Calculated properties

The band of the Ge-H stretch of GeH bonded to three Ge (one mode per cell) at the reacting site after the step Si2H6(g) → Si2H5* + H* (at neighbouring atoms of two dimers in one row (bare Ge and bare Ge)) on bare germanium (001) surface with a 2×1 reconstruction (cell area 2.6 nm²) was studied in PBEsol (remark: not checked against measurements; the product may have lower forms; rough, from few k-points), where its IIR per cell (in-plane, x + y) equals 94 km/mol. Within r2SCAN+rVV10, the band of the O-H stretch of OH bonded to Si (3 modes per cell) at the reacting site before the step O-H* + SiMe3Cl → O-SiMe2Cl* + CH4 on α-cristobalite SiO2(101) with 4.9 single silanols per nm² (1.6 nm² cell) (remark: not checked against measurements) is found to have a per-cell infrared absorption intensity for light polarized normal to the surface of 12 km/mol.